Computed values

With rev-vdW-DF2, we obtain for Ta in place of one Cu atom in the top plane of the Cu(110) surface a signed vertical distance of Ta above the clean slab's top atoms of 0.13 Å, a shift of Ta from its lattice site of 0.13 Å, a shortest Ta–Cu distance of 2.56 Å, a Ta Bader charge of 0.82 e and a greatest distance moved by a host atom of 0.04 Å.